Mn2Ni3Ga [C2/m], (100) surface
functional: RPBE
DFT-RPBE adsorption energy Ead of molecularly adsorbed CO: -1.20 eV